homogeneous gas-phase protolytic reaction between TiF₄ and HI producing TiF₃I and HF
functional: transition-state theory with Eckart tunneling on r2SCAN-D4//ωB97X-D3(BJ)
remark: the same calculation in ωB97M-V missed its lab check on rates
log10 of the rate constant in cm³ molecule⁻¹ s⁻¹ (100 °C, high-pressure limit): -19.9
log10 of the rate constant in cm³ molecule⁻¹ s⁻¹ (200 °C, high-pressure limit): -18.3
log10 of the rate constant in cm³ molecule⁻¹ s⁻¹ (300 °C, high-pressure limit): -17.3
log10 of the rate constant in cm³ molecule⁻¹ s⁻¹ (400 °C, high-pressure limit): -16.6

gas-phase reaction RuO4 + Si(OH)(NH2)3 → RuO3(OSi(NH2)3)(OH), second reactant: a molecular model of a silanol on nitride; surface modeled: silicon nitride
functional: transition-state theory with Eckart tunneling on r2SCAN-D4//ωB97X-D3(BJ)
remark: not checked against measurements
log10 of the rate constant in cm³ molecule⁻¹ s⁻¹ (100 °C, high-pressure limit): -27.7
log10 of the rate constant in cm³ molecule⁻¹ s⁻¹ (200 °C, high-pressure limit): -25.0
log10 of the rate constant in cm³ molecule⁻¹ s⁻¹ (300 °C, high-pressure limit): -23.3
log10 of the rate constant in cm³ molecule⁻¹ s⁻¹ (400 °C, high-pressure limit): -22.1

gas-phase reaction Hf(CH3)2Cp2 + SiH(OSiH3)3 → HfH(CH3)Cp2 + Si(CH3)(OSiH3)3, second reactant: a molecular model of a hydride; surface modeled: silica
functional: transition-state theory with Eckart tunneling on ωB97M-V//ωB97X-D3(BJ)
remark: not checked against measurements
log10 of the rate constant in cm³ molecule⁻¹ s⁻¹ (100 °C, high-pressure limit): -27.4
log10 of the rate constant in cm³ molecule⁻¹ s⁻¹ (200 °C, high-pressure limit): -25.3
log10 of the rate constant in cm³ molecule⁻¹ s⁻¹ (300 °C, high-pressure limit): -24.0
log10 of the rate constant in cm³ molecule⁻¹ s⁻¹ (400 °C, high-pressure limit): -23.0

the gas-phase oxidative addition IrH(CO)3 + NH3 → IrH2(NH2)(CO)3
functional: transition-state theory with Eckart tunneling on PBE0-D3(BJ)//ωB97X-D3(BJ)
remark: the same calculation in ωB97M-V missed its lab check on rates; may be far slower at low pressure
log10 of the rate constant in cm³ molecule⁻¹ s⁻¹ (100 °C, high-pressure limit): -30.3
log10 of the rate constant in cm³ molecule⁻¹ s⁻¹ (200 °C, high-pressure limit): -26.8
log10 of the rate constant in cm³ molecule⁻¹ s⁻¹ (300 °C, high-pressure limit): -24.5
log10 of the rate constant in cm³ molecule⁻¹ s⁻¹ (400 °C, high-pressure limit): -22.7

homogeneous gas-phase protolytic reaction between HfCl₄ and CH₃OH producing Hf(CH₃O)Cl₃ and HCl
functional: transition-state theory with Eckart tunneling on PW6B95-D3(BJ)//ωB97X-D3(BJ)
remark: the same calculation in ωB97M-V missed its lab check on rates
log10 of the rate constant in cm³ molecule⁻¹ s⁻¹ (100 °C, high-pressure limit): -14.4
log10 of the rate constant in cm³ molecule⁻¹ s⁻¹ (200 °C, high-pressure limit): -14.3
log10 of the rate constant in cm³ molecule⁻¹ s⁻¹ (300 °C, high-pressure limit): -14.1
log10 of the rate constant in cm³ molecule⁻¹ s⁻¹ (400 °C, high-pressure limit): -14.0

gas-phase oxidative addition Pt(acac)2 + NH3 → PtH(acac)2(NH2), acac: acetylacetonate
functional: transition-state theory with Eckart tunneling on ωB97M-V//ωB97X-D3(BJ)
remark: this method missed its lab check on rates; may be far slower at low pressure
log10 of the rate constant in cm³ molecule⁻¹ s⁻¹ (100 °C, high-pressure limit): -36.6
log10 of the rate constant in cm³ molecule⁻¹ s⁻¹ (200 °C, high-pressure limit): -31.6
log10 of the rate constant in cm³ molecule⁻¹ s⁻¹ (300 °C, high-pressure limit): -28.3
log10 of the rate constant in cm³ molecule⁻¹ s⁻¹ (400 °C, high-pressure limit): -25.9

gas-phase abstraction Ir(acac)(CO)2 + CH3 → Ir(CH3C(O)CHC(CH2)O)(CO)2 + CH4, acac: acetylacetonate
functional: transition-state theory with Eckart tunneling on PBE0-D3(BJ)//ωB97X-D3(BJ)
remark: not checked against measurements
log10 of the rate constant in cm³ molecule⁻¹ s⁻¹ (100 °C, high-pressure limit): -15.6
log10 of the rate constant in cm³ molecule⁻¹ s⁻¹ (200 °C, high-pressure limit): -15.1
log10 of the rate constant in cm³ molecule⁻¹ s⁻¹ (300 °C, high-pressure limit): -14.7
log10 of the rate constant in cm³ molecule⁻¹ s⁻¹ (400 °C, high-pressure limit): -14.4

gas-phase ligand-exchange reaction SiHCl₃ + AlCl₃ → SiCl₄ + AlHCl₂
functional: transition-state theory with Eckart tunneling on ωB97M-V//ωB97X-D3(BJ)
remark: not checked against measurements
log10 of the rate constant in cm³ molecule⁻¹ s⁻¹ (100 °C, high-pressure limit): -27.1
log10 of the rate constant in cm³ molecule⁻¹ s⁻¹ (200 °C, high-pressure limit): -24.5
log10 of the rate constant in cm³ molecule⁻¹ s⁻¹ (300 °C, high-pressure limit): -22.8
log10 of the rate constant in cm³ molecule⁻¹ s⁻¹ (400 °C, high-pressure limit): -21.6

gas-phase reaction HfCl4 + Si(OH)2(OSiH3)2 → Hf(OSi(OH)(OSiH3)2)Cl3 + HCl, second reactant: a molecular model of a geminal silanol; surface modeled: silica
functional: transition-state theory with Eckart tunneling on PW6B95-D3(BJ)//ωB97X-D3(BJ)
remark: not checked against measurements; another of the model's groups binds in the highest saddle, which may lie too low; overstated, as the saddle lies below the reactants
log10 of the rate constant in cm³ molecule⁻¹ s⁻¹ (100 °C, high-pressure limit): -13.3
log10 of the rate constant in cm³ molecule⁻¹ s⁻¹ (200 °C, high-pressure limit): -14.0
log10 of the rate constant in cm³ molecule⁻¹ s⁻¹ (300 °C, high-pressure limit): -14.4
log10 of the rate constant in cm³ molecule⁻¹ s⁻¹ (400 °C, high-pressure limit): -14.6

the gas-phase insertion BBr3 + SiCl2 → BBr2SiBrCl2
functional: transition-state theory with Eckart tunneling on CCSD(T)//ωB97X-D3(BJ)
remark: the same calculation in ωB97M-V missed its lab check on rates; overstated, as the saddle lies below the reactants; may be far slower at low pressure; its basis overbinds saddles with such heavy atoms, so the barrier is probably too low
log10 of the rate constant in cm³ molecule⁻¹ s⁻¹ (100 °C, high-pressure limit): -14.6
log10 of the rate constant in cm³ molecule⁻¹ s⁻¹ (200 °C, high-pressure limit): -14.6
log10 of the rate constant in cm³ molecule⁻¹ s⁻¹ (300 °C, high-pressure limit): -14.6
log10 of the rate constant in cm³ molecule⁻¹ s⁻¹ (400 °C, high-pressure limit): -14.5

homogeneous gas reaction MoI₄ + H → MoI₃ + HI (abstraction by H)
functional: transition-state theory with Eckart tunneling on r2SCAN-D4//ωB97X-D3(BJ)
remark: not checked against measurements; in ωB97M-V at 300 °C it's limited by collisions, so only an upper bound; a lower saddle may exist; overstated, as the saddle lies below the reactants
log10 of the rate constant in cm³ molecule⁻¹ s⁻¹ (100 °C, high-pressure limit): -8.7
log10 of the rate constant in cm³ molecule⁻¹ s⁻¹ (200 °C, high-pressure limit): -8.6
log10 of the rate constant in cm³ molecule⁻¹ s⁻¹ (300 °C, high-pressure limit): -8.6
log10 of the rate constant in cm³ molecule⁻¹ s⁻¹ (400 °C, high-pressure limit): -8.5

the gas-phase ligand exchange MoH2Cp2 + Al(C2H5)3 → MoH(C2H5)Cp2 + AlH(C2H5)2
functional: transition-state theory with Eckart tunneling on ωB97M-V//ωB97X-D3(BJ)
remark: not checked against measurements
log10 of the rate constant in cm³ molecule⁻¹ s⁻¹ (100 °C, high-pressure limit): -36.5
log10 of the rate constant in cm³ molecule⁻¹ s⁻¹ (200 °C, high-pressure limit): -32.2
log10 of the rate constant in cm³ molecule⁻¹ s⁻¹ (300 °C, high-pressure limit): -29.4
log10 of the rate constant in cm³ molecule⁻¹ s⁻¹ (400 °C, high-pressure limit): -27.4

gas-phase ligand-exchange reaction SiBr₄ + AlCl₃ → SiBr₃Cl + AlBrCl₂
functional: transition-state theory with Eckart tunneling on PBE0-D3(BJ)//ωB97X-D3(BJ)
remark: not checked against measurements
log10 of the rate constant in cm³ molecule⁻¹ s⁻¹ (100 °C, high-pressure limit): -21.9
log10 of the rate constant in cm³ molecule⁻¹ s⁻¹ (200 °C, high-pressure limit): -20.4
log10 of the rate constant in cm³ molecule⁻¹ s⁻¹ (300 °C, high-pressure limit): -19.4
log10 of the rate constant in cm³ molecule⁻¹ s⁻¹ (400 °C, high-pressure limit): -18.7

gas-phase ligand-exchange reaction BCl₃ + Zn(C₂H₅)₂ → BCl₂CH₂CH₃ + Zn(C₂H₅)Cl
functional: transition-state theory with Eckart tunneling on ωB97M-V//ωB97X-D3(BJ)
remark: not checked against measurements
log10 of the rate constant in cm³ molecule⁻¹ s⁻¹ (100 °C, high-pressure limit): -17.4
log10 of the rate constant in cm³ molecule⁻¹ s⁻¹ (200 °C, high-pressure limit): -16.9
log10 of the rate constant in cm³ molecule⁻¹ s⁻¹ (300 °C, high-pressure limit): -16.5
log10 of the rate constant in cm³ molecule⁻¹ s⁻¹ (400 °C, high-pressure limit): -16.2

the gas-phase protolysis Ru(C2H5)Cp(CO)2 + CH3OH → Ru(C2H5)(CH3O)(CO)2 + CpH
functional: transition-state theory with Eckart tunneling on r2SCAN-D4//ωB97X-D3(BJ)
remark: the same calculation in ωB97M-V missed its lab check on rates; part of the path wasn't followed, so the barrier may be higher
log10 of the rate constant in cm³ molecule⁻¹ s⁻¹ (100 °C, high-pressure limit): -29.6
log10 of the rate constant in cm³ molecule⁻¹ s⁻¹ (200 °C, high-pressure limit): -26.4
log10 of the rate constant in cm³ molecule⁻¹ s⁻¹ (300 °C, high-pressure limit): -24.4
log10 of the rate constant in cm³ molecule⁻¹ s⁻¹ (400 °C, high-pressure limit): -22.9

reaction WF₆(g) + SiH₄(g) → W(SiH₃)F₅(g) + HF(g)
functional: transition-state theory with Eckart tunneling on PBE0-D3(BJ)//ωB97X-D3(BJ)
remark: not checked against measurements
log10 of the rate constant in cm³ molecule⁻¹ s⁻¹ (100 °C, high-pressure limit): -41.2
log10 of the rate constant in cm³ molecule⁻¹ s⁻¹ (200 °C, high-pressure limit): -35.1
log10 of the rate constant in cm³ molecule⁻¹ s⁻¹ (300 °C, high-pressure limit): -31.1
log10 of the rate constant in cm³ molecule⁻¹ s⁻¹ (400 °C, high-pressure limit): -28.2

the gas-phase reaction NH3 + cyclo[CH2SiH2CH2SiH2] → CH3SiH2CH2SiH2NH2, second reactant: a molecular model of a carbosilane ring of two Si; surface modeled: a low-k organosilicate
functional: transition-state theory with Eckart tunneling on PBE0-D3(BJ)//ωB97X-D3(BJ)
remark: not checked against measurements
log10 of the rate constant in cm³ molecule⁻¹ s⁻¹ (100 °C, high-pressure limit): -30.9
log10 of the rate constant in cm³ molecule⁻¹ s⁻¹ (200 °C, high-pressure limit): -27.2
log10 of the rate constant in cm³ molecule⁻¹ s⁻¹ (300 °C, high-pressure limit): -24.7
log10 of the rate constant in cm³ molecule⁻¹ s⁻¹ (400 °C, high-pressure limit): -22.9

gas-phase oxidative addition Ru(chd)(CO)2 + CH4 → RuH(CH3)(chd)(CO)2, chd: 1,3-cyclohexadiene
functional: transition-state theory with Eckart tunneling on ωB97M-V//ωB97X-D3(BJ)
remark: this method missed its lab check on rates; may be far slower at low pressure
log10 of the rate constant in cm³ molecule⁻¹ s⁻¹ (100 °C, high-pressure limit): -21.8
log10 of the rate constant in cm³ molecule⁻¹ s⁻¹ (200 °C, high-pressure limit): -20.0
log10 of the rate constant in cm³ molecule⁻¹ s⁻¹ (300 °C, high-pressure limit): -18.7
log10 of the rate constant in cm³ molecule⁻¹ s⁻¹ (400 °C, high-pressure limit): -17.9

gas-phase ligand-exchange reaction Ga(CH₃)₃ + SiH₂Cl₂ → GaH(CH₃)₂ + SiHCl₂CH₃
functional: transition-state theory with Eckart tunneling on PW6B95-D3(BJ)//ωB97X-D3(BJ)
remark: not checked against measurements
log10 of the rate constant in cm³ molecule⁻¹ s⁻¹ (100 °C, high-pressure limit): -26.8
log10 of the rate constant in cm³ molecule⁻¹ s⁻¹ (200 °C, high-pressure limit): -24.3
log10 of the rate constant in cm³ molecule⁻¹ s⁻¹ (300 °C, high-pressure limit): -22.7
log10 of the rate constant in cm³ molecule⁻¹ s⁻¹ (400 °C, high-pressure limit): -21.5

formation of InF₂ and CH₃F from InF₃ and CH₃ via gas-phase abstraction
functional: transition-state theory with Eckart tunneling on PW6B95-D3(BJ)//ωB97X-D3(BJ)
log10 of the rate constant in cm³ molecule⁻¹ s⁻¹ (100 °C, high-pressure limit): -17.2
log10 of the rate constant in cm³ molecule⁻¹ s⁻¹ (200 °C, high-pressure limit): -16.0
log10 of the rate constant in cm³ molecule⁻¹ s⁻¹ (300 °C, high-pressure limit): -15.3
log10 of the rate constant in cm³ molecule⁻¹ s⁻¹ (400 °C, high-pressure limit): -14.7

gas-phase reaction MoCl5 + SiH(NH2)3 → MoHCl4 + SiCl(NH2)3, second reactant: a molecular model of a hydride on nitride; surface modeled: silicon nitride
functional: transition-state theory with Eckart tunneling on r2SCAN-D4//ωB97X-D3(BJ)
remark: not checked against measurements; overstated, as the saddle lies below the reactants
log10 of the rate constant in cm³ molecule⁻¹ s⁻¹ (100 °C, high-pressure limit): -15.2
log10 of the rate constant in cm³ molecule⁻¹ s⁻¹ (200 °C, high-pressure limit): -15.4
log10 of the rate constant in cm³ molecule⁻¹ s⁻¹ (300 °C, high-pressure limit): -15.4
log10 of the rate constant in cm³ molecule⁻¹ s⁻¹ (400 °C, high-pressure limit): -15.5

gas-phase reaction MoOF4 + SiH(NH2)3 → MoH(OSi(NH2)3)F4, second reactant: a molecular model of a hydride on nitride; surface modeled: silicon nitride
functional: transition-state theory with Eckart tunneling on PBE0-D3(BJ)//ωB97X-D3(BJ)
remark: not checked against measurements; another of the model's groups binds in the highest saddle, which may lie too low
log10 of the rate constant in cm³ molecule⁻¹ s⁻¹ (100 °C, high-pressure limit): -24.1
log10 of the rate constant in cm³ molecule⁻¹ s⁻¹ (200 °C, high-pressure limit): -22.5
log10 of the rate constant in cm³ molecule⁻¹ s⁻¹ (300 °C, high-pressure limit): -21.3
log10 of the rate constant in cm³ molecule⁻¹ s⁻¹ (400 °C, high-pressure limit): -20.5

formation of NbF₄ and SiCl₃F from NbF₅ and SiCl₃ via gas-phase abstraction
functional: transition-state theory with Eckart tunneling on PBE0-D3(BJ)//ωB97X-D3(BJ)
remark: not checked against measurements
log10 of the rate constant in cm³ molecule⁻¹ s⁻¹ (100 °C, high-pressure limit): -16.1
log10 of the rate constant in cm³ molecule⁻¹ s⁻¹ (200 °C, high-pressure limit): -15.9
log10 of the rate constant in cm³ molecule⁻¹ s⁻¹ (300 °C, high-pressure limit): -15.7
log10 of the rate constant in cm³ molecule⁻¹ s⁻¹ (400 °C, high-pressure limit): -15.6

gas-phase ligand-exchange reaction GeCl₄ + AlI₃ → GeCl₃I + AlClI₂
functional: transition-state theory with Eckart tunneling on PW6B95-D3(BJ)//ωB97X-D3(BJ)
remark: not checked against measurements
log10 of the rate constant in cm³ molecule⁻¹ s⁻¹ (100 °C, high-pressure limit): -18.9
log10 of the rate constant in cm³ molecule⁻¹ s⁻¹ (200 °C, high-pressure limit): -18.1
log10 of the rate constant in cm³ molecule⁻¹ s⁻¹ (300 °C, high-pressure limit): -17.6
log10 of the rate constant in cm³ molecule⁻¹ s⁻¹ (400 °C, high-pressure limit): -17.2

gas-phase reaction Hf(CH3O)3Cp + Si(OH)(NH2)3 → Hf(OSi(NH2)3)(CH3O)2Cp + CH3OH, second reactant: a molecular model of a silanol on nitride; surface modeled: silicon nitride
functional: transition-state theory with Eckart tunneling on r2SCAN-D4//ωB97X-D3(BJ)
remark: not checked against measurements; overstated, as the saddle lies below the reactants
log10 of the rate constant in cm³ molecule⁻¹ s⁻¹ (100 °C, high-pressure limit): -12.6
log10 of the rate constant in cm³ molecule⁻¹ s⁻¹ (200 °C, high-pressure limit): -13.6
log10 of the rate constant in cm³ molecule⁻¹ s⁻¹ (300 °C, high-pressure limit): -14.2
log10 of the rate constant in cm³ molecule⁻¹ s⁻¹ (400 °C, high-pressure limit): -14.6

gas-phase reaction Ru(chd)(CO)2 + Si(OH)(NH2)3 → RuH(OSi(NH2)3)(chd)(CO)2, second reactant: a molecular model of a silanol on nitride; surface modeled: silicon nitride; chd: 1,3-cyclohexadiene
functional: transition-state theory with Eckart tunneling on ωB97M-V//ωB97X-D3(BJ)
remark: not checked against measurements; part of the path wasn't followed, so the barrier may be higher
log10 of the rate constant in cm³ molecule⁻¹ s⁻¹ (100 °C, high-pressure limit): -26.9
log10 of the rate constant in cm³ molecule⁻¹ s⁻¹ (200 °C, high-pressure limit): -24.7
log10 of the rate constant in cm³ molecule⁻¹ s⁻¹ (300 °C, high-pressure limit): -23.3
log10 of the rate constant in cm³ molecule⁻¹ s⁻¹ (400 °C, high-pressure limit): -22.2

Si(CH₃)₃(N(CH₃)₂) + Si₂H₆ → SiH(CH₃)₂(N(CH₃)₂) + CH₃SiH₂SiH₃ (gas phase, ligand exchange)
functional: transition-state theory with Eckart tunneling on PBE0-D3(BJ)//ωB97X-D3(BJ)
remark: not checked against measurements
log10 of the rate constant in cm³ molecule⁻¹ s⁻¹ (100 °C, high-pressure limit): -52.4
log10 of the rate constant in cm³ molecule⁻¹ s⁻¹ (200 °C, high-pressure limit): -44.7
log10 of the rate constant in cm³ molecule⁻¹ s⁻¹ (300 °C, high-pressure limit): -39.6
log10 of the rate constant in cm³ molecule⁻¹ s⁻¹ (400 °C, high-pressure limit): -36.1

homogeneous gas-phase protolytic reaction between MoF₆ and CH₃OH producing Mo(CH₃O)F₅ and HF
functional: transition-state theory with Eckart tunneling on r2SCAN-D4//ωB97X-D3(BJ)
remark: the same calculation in ωB97M-V missed its lab check on rates
log10 of the rate constant in cm³ molecule⁻¹ s⁻¹ (100 °C, high-pressure limit): -18.8
log10 of the rate constant in cm³ molecule⁻¹ s⁻¹ (200 °C, high-pressure limit): -17.8
log10 of the rate constant in cm³ molecule⁻¹ s⁻¹ (300 °C, high-pressure limit): -17.1
log10 of the rate constant in cm³ molecule⁻¹ s⁻¹ (400 °C, high-pressure limit): -16.6

the gas-phase silylation Ir(acac)(CO)2 + SiHCl3 → Ir(SiCl3)(CO)2 + Hacac, Hacac: acetylacetone (enol), acac: acetylacetonate
functional: transition-state theory with Eckart tunneling on PBE0-D3(BJ)//ωB97X-D3(BJ)
remark: not checked against measurements
log10 of the rate constant in cm³ molecule⁻¹ s⁻¹ (100 °C, high-pressure limit): -25.9
log10 of the rate constant in cm³ molecule⁻¹ s⁻¹ (200 °C, high-pressure limit): -23.5
log10 of the rate constant in cm³ molecule⁻¹ s⁻¹ (300 °C, high-pressure limit): -22.0
log10 of the rate constant in cm³ molecule⁻¹ s⁻¹ (400 °C, high-pressure limit): -20.8

gas-phase SiH₂Cl₂ activation by RhCl(PF₃)₂ through oxidative addition to yield Rh(SiH₂Cl)Cl₂(PF₃)₂
functional: transition-state theory with Eckart tunneling on PBE0-D3(BJ)//ωB97X-D3(BJ)
remark: the same calculation in ωB97M-V missed its lab check on rates; overstated, as the saddle lies below the reactants; may be far slower at low pressure
log10 of the rate constant in cm³ molecule⁻¹ s⁻¹ (100 °C, high-pressure limit): -10.5
log10 of the rate constant in cm³ molecule⁻¹ s⁻¹ (200 °C, high-pressure limit): -11.6
log10 of the rate constant in cm³ molecule⁻¹ s⁻¹ (300 °C, high-pressure limit): -12.3
log10 of the rate constant in cm³ molecule⁻¹ s⁻¹ (400 °C, high-pressure limit): -12.8

MoO₂Cl₂ + Si₂H₆ → MoO(SiH₃O)(SiH₃)Cl₂ (addition, gas phase)
functional: transition-state theory with Eckart tunneling on PBE0-D3(BJ)//ωB97X-D3(BJ)
remark: not checked against measurements; may be far slower at low pressure
log10 of the rate constant in cm³ molecule⁻¹ s⁻¹ (100 °C, high-pressure limit): -31.8
log10 of the rate constant in cm³ molecule⁻¹ s⁻¹ (200 °C, high-pressure limit): -28.2
log10 of the rate constant in cm³ molecule⁻¹ s⁻¹ (300 °C, high-pressure limit): -25.9
log10 of the rate constant in cm³ molecule⁻¹ s⁻¹ (400 °C, high-pressure limit): -24.2

gas-phase oxidative addition CoCp(CO) + CH3OH → CoH(CH3O)Cp(CO)
functional: transition-state theory with Eckart tunneling on PW6B95-D3(BJ)//ωB97X-D3(BJ)
remark: the same calculation in ωB97M-V missed its lab check on rates; needs a change of spin, so may be far slower; may be far slower at low pressure
log10 of the rate constant in cm³ molecule⁻¹ s⁻¹ (100 °C, singlet path, high-pressure limit): -30.5
log10 of the rate constant in cm³ molecule⁻¹ s⁻¹ (200 °C, singlet path, high-pressure limit): -27.3
log10 of the rate constant in cm³ molecule⁻¹ s⁻¹ (300 °C, singlet path, high-pressure limit): -25.2
log10 of the rate constant in cm³ molecule⁻¹ s⁻¹ (400 °C, singlet path, high-pressure limit): -23.7